Computed values

Zr–O bond cleavage in Zr(OH)₃-OZr(OH)₃ (ZrO₂ cluster model) by HO₂⁻ in aqueous solution with the anion's O–O bond left intact, plus 3 explicit H2O, etchant conc. 1 M, route beginning with attachment of the incoming group to the metal
functional: ωB97M-V/SMD//B3LYP-D4
remark: this method missed its lab check; the metal has fewer neighbors than in many solids, so may react far more easily than its film; the metal may hold too few waters; ωB97M-V's barriers on metals are below measured ones; forms with a further bridge, which can be much lower, were left out
gas-phase ΔEel part of the activation Gibbs energy at 25 °C: 27.4 kJ mol⁻¹
solvation contribution to the Gibbs free energy of activation (implicit solvent, 25 °C): 15.6 kJ mol⁻¹
zero-point correction to the Gibbs free energy barrier at 25 °C: -0.9 kJ mol⁻¹
thermal enthalpy term ΔH‡_therm of the Gibbs energy of activation at 25 °C: -3.4 kJ mol⁻¹

Sb substituting for Si at the coincidence interface of tetragonal MoSi₂(110) with N-terminated WC-type TaN(0001), A = 0.71 nm² per solute, coincidence lattice of 4:9 surface meshes, azimuthal rotation 0.1°, TaN strained by 2.8% and 2.5%
functional: RPBE
remark: not checked against measurements; an idealized interface, with no sites tried inside the TaN; the solute relaxes over 1 Å off that site
min E_seg vs. substitutional solute in bulk MoSi₂ (E_seg < 0: segregation favored): -1.37 eV